amorphous InGaZnO4 of low density (5.53 g/cm³), O atom (of a hydroxyl; neighbours Ga at 1.92 Å (which has 5 O), Zn at 2.09 Å (4 O), Zn at 2.13 Å (4 O); H at 0.979 Å; 0.98 Å from the defect) at interstitial H (charge +1; as a hydroxyl; nearest metals Zn at 2.4 Å, Zn at 2.4 Å, Zn at 2.4 Å, Ga at 2.4 Å and In at 2.7 Å) by r²SCAN (remark: such values missed their lab check; a learned potential made the glass) -> C_Q (e²qQ/h) of ¹⁷O -6.23 MHz, electric field gradient asymmetry parameter 0.57